First-principles data

| Formula | Functional | Direction-averaged hole mass mh (harmonic mean) [mₑ] | Voigt–Reuss–Hill shear modulus [GPa] | Hill Young's modulus EH [GPa] | Elastic stiffness coefficient c11 [GPa] | Elastic stiffness coefficient c12 [GPa] |
|---|---|---|---|---|---|---|
| rock-salt BaTe | GGA-PBEsol | 0.364 | 17.87 | 45.26 | 78.74 | 8.99 |